Simulation summary

PZT 40/60 (Pb$_{5}$Zr$_{2}$Ti$_{3}$O$_{15}$) (No. 25) was studied in DD-r²SCANH with spin-orbit coupling, where its DD-r2SCANH minimum direct gap minus fundamental gap equals 0.19 eV.